Calculations on the Fe_Ga defect in indium gallium zinc oxide in P2/m (cation-ordered phase, lowest-total-energy configuration at each defect charge) with hybrid DFT (HSE06) (remark: the supercell may bias an open shell's anisotropy; not checked against measurements) yield a hydrostatic strain-induced shift in formation energy for charge state q = +1 at ΔV/V = -1.5%, with E_F at the valence band maximum of 9 meV, a hydrostatic strain-induced shift in formation energy for charge state q = +1 at ΔV/V = +1.5%, with E_F at the valence band maximum of -10 meV, a strain-induced shift in formation energy under -2% in-plane biaxial strain on (001), q = +1, E_F = E_VBM of 6 meV, a strain-induced shift in formation energy under +2% in-plane biaxial strain on (001), q = +1, E_F = E_VBM of -15 meV, a ΔE_f (q = +1, E_F = E_VBM) at -1% strain under uniaxial stress along [100] of 15 meV and a ΔE_f (q = +1, E_F = E_VBM) at +1% strain under uniaxial stress along [100] of -16 meV.
Calculations on antipolar orthorhombic (Pbca) HfO2 with Y on 6.25% of the cation sites, compensating vacancies on 1.56% of the O sites and uncompensated vacancies on 3.12% of the O sites (stress-free, one quasi-random Hf30Y2O61 cell) with DFT (r2SCAN) (remark: not checked against measurements) yield a shortest pseudocubic lattice parameter of 5.038 Å, an intermediate axis length of the pseudocubic unit cell of 5.064 Å and a max(a_pc, b_pc, c_pc) of 5.245 Å.
With PW6B95-D3(BJ)//ωB97X-D3(BJ), we obtain for the reactant complex of the gas-phase oxidative addition Ru(dmbd)(CO)2 + HI → RuH(dmbd)I(CO)2 (singlet; dmbd: 2,3-dimethylbutadiene) (remark: not checked against measurements) an enthalpy relative to the separated reactants at 298 K of -62.5 kJ/mol.
With r²SCAN+rVV10, we obtain for SiH3(NMe2) adsorbed on Si(100)-(2×1), with one Cl on each dimer atom (adsorbed without dissociation, 0.85/nm²) a Bader charge on the adsorbate (net, positive for electron loss) of 0.03 e and an adsorption-induced vacuum level shift of -0.09 eV.
With optB88-vdW//r²SCAN+rVV10, we obtain for the reaction Ru(cymene)(chd) → Ru(cymene)* + chd* (Ru(cymene)(chd) = (1,3-cyclohexadiene)(p-cymene)ruthenium) at a full inhibitor layer of bis(dimethylamino)dimethylsilane (bound by SiMe2(NMe2)2 → SiC6H17N2* + ½ H2; 1.9 per nm²) on bare Ru(0001) surface (simulation cell cross-section 1.57 nm²) (remark: not checked against measurements; the inhibitors move aside, over an unknown barrier; the top may be a constrained point on the way into the layer) a ΔE‡ relative to the separated reactants of 3.85 eV and an inhibitor-induced shift in transition-state energy (inhibited minus uninhibited surface, each at its best site) of 5.91 eV.
Calculations on the reaction MoCp2H2 → MoH(C5H5)2* + H* (MoCp2H2 = bis(cyclopentadienyl)dihydridomolybdenum) on a-Al2O3 with a surface OH coverage of 7.2 per nm² (A = 1.11 nm², P = 10 Pa) with transition-state theory on optB88-vdW//r²SCAN+rVV10 (remark: r2SCAN+rVV10 missed its lab check on sticking probabilities; one patch of a glass that a learned potential made; the slab has a lower form; with estimated vibrations) yield a log10(k/s⁻¹) from the adsorbed state at 250 °C of -5.5.
With hybrid DFT (HSE06), we obtain for the Mg_Sn defect in tetragonal rutile tin(IV) oxide (charge +1, spin 3/2, about Cs symmetry, nucleus: Sn with 6 O at 2.02 to 2.20 Å, 2.2 Å from the atom with the most spin, mean of 2 alike) (remark: a lower, rearranged state exists; the ground state is unsure; the isotropic part lacks core polarization) a smallest-magnitude principal value of the ¹¹⁹Sn hyperfine tensor of 39.3 MHz, an intermediate-magnitude principal component of the tin-119 hyperfine interaction of 41.2 MHz and a principal ¹¹⁹Sn hyperfine coupling constant of largest magnitude of 46.0 MHz.
Calculations on tetragonal (P42/nmc) HfO2:Be with Be at a cation-site fraction of 9.38% and compensating V_O at an O-site fraction of 4.69% (fully relaxed Hf29Be3O61 supercell, one special quasi-random structure) with DFT (PBEsol) (remark: the same calculation in r2SCAN+rVV10 missed its lab check; the tetragonal cell is distorted, and is tetragonal only on average) yield a mean strain-clamped static permittivity, electronic plus ionic of 27.1, a minimum principal value of the static relative permittivity tensor at fixed strain of 20.4, an intermediate principal static κ at fixed strain of 24.9 and a largest principal low-frequency dielectric constant, clamped (fixed strain) of 36.0.